Calculated properties

formula & symmetry & theory & N(EF) [per eV per atom] \\
\hline
AuIn & Cmcm & r2SCAN & 0.28 \\
AuIn2 & C2/m & r2SCAN & 0.31 \\